Calculated properties

AlCl3 on the mixed aluminum/rhodium-terminated RhAl (110) surface by rev-vdW-DF2 => ZPE change on adsorption 0.01 eV, Bader charge on the adsorbate (net) -0.14 e, work function shift on adsorption at 1 adsorbate per 1.01 nm² 0.69 eV, highest-frequency harmonic mode of the adsorbate 514 cm-1
Al(EtCp)I2 adsorbed on Al/Co-terminated CoAl(110) by rev-vdW-DF2 (remark: a bond is so stretched that an adsorbate may be little more than its pieces; some starts fell apart, so it may be short-lived) => ZPE change on adsorption -0.08 eV, Bader charge on the adsorbate (net) -0.73 e, work function shift on adsorption at 1 adsorbate per 1.6 nm² -0.39 eV, highest-frequency harmonic mode of the adsorbate 3048 cm-1